Calculated properties

ordered Sn0.5Ge0.5Pb3 (P3m1, #156) by hybrid DFT (HSE06) => average volume per atom 38.3 Å³/atom